Simulation summary

Compound, Symmetry, System, Theory, Remark, Lowest optical-branch frequency at the BZ center (negative for an imaginary mode) [cm^-1]
ordered InAs0.4Sb0.6, R3m, "(11-20) biaxial strain, ε = +0.75%", r²SCAN, -, 27.04
NbPt2, I4/mmm, -, LDA, -, 113.2
NbIrTiAl, F-43m, -, r²SCAN, not the ground state, 166.5
rutile GeO2, -, [001]–[100] shear strain: +1.8%, MACE-MPA-0 (machine-learned potential), -, 159.4